First-principles data

rock salt magnesium selenide ([110], [001] shear strain component = +1.8%) was studied in PBEsol on HSE06 bands + spin-orbit coupling, where its electron mobility at 300 K (mean over directions) equals 145.8 cm²/(V s) and its hole mobility at 300 K (mean over directions) equals 34.64 cm²/(V s).